According to DD-PBE0 on HSE06 geometries, a pair made of a Sn-on-Si substitution and a S-on-O substitution in quartz (SiO₂) (P3₂21) (charge +1, spin 1/2, about C1 symmetry, nucleus: Sn with 3 O at 1.88 to 1.91 Å and 1 S at 2.45 Å, part of the defect, 2.45 Å from the atom with the most spin) has a Voronoi spin population of the atom of -0.005 electrons.